DFT results

| Crystal | Space group | System | Theory | Remark | Result | experiment |
|---|---|---|---|---|---|---|
| IrSbAs | P21/c | (001) surface, 8.8 Å film | DFT (PBEsol) | - | vacuum work function 4.74 eV | - |
| Pd₄P | I4₁/a | - | DFT (PBEsol) | - | stiffness matrix element C33 272.3 GPa; stiffness matrix element C44 51.84 GPa; Poisson's ratio (Voigt–Reuss–Hill average) 0.387; longitudinal sound speed in the polycrystalline material 4.838 km s⁻¹; polycrystalline transverse sound velocity 2.078 km s⁻¹; θD^el 287.0 K | Pd4P (amorphous): Poisson's ratio 0.416, longitudinal speed of sound 4.3 km/s (ultrasonic), transverse speed of sound 1.63 km/s (ultrasonic) |
| MgCdZn₂Se₄ | Pmm2 | Be substituting for Mg, 1-in-4 replacement | r2SCAN+SOC | doubtful: it includes the strain energy of another functional's geometry | substitutional energy 1.28 eV | - |
| ZrNbMn₄ | F4̄3m | neutral Nb monovacancy, 24-atom cell, μi = μi(pure element) | PET-OMat-S (machine-learned potential) | - | formation energy E_f 3.06 eV | - |
| CdZn₃S₂Te₂ | P3m1 | (112̄0) facet, 6.2 Å thick | DFT-LDA | doubtful: it includes the strain energy of another functional's geometry | γ_surf 0.49 J/m² | - |
| TaW₃MoN₅ | P3m1 | neutral W-on-Mo antisite, 40-atom cell, μi = μi(pure element) | DFT (PBEsol) | - | formation energy E_f 0.53 eV | - |
| MnCoGe | Pnma | (010) facet, 3.7 Å thick | DFT (PBEsol) | - | total magnetic moment per atom 1.54 Bohr magnetons per atom | - |
| CaAg2Zn2 | I4/mmm | - | vdW-DF3-opt1 | doubtful: it includes the strain energy of another functional's geometry | E_form -0.22 eV atom⁻¹ | - |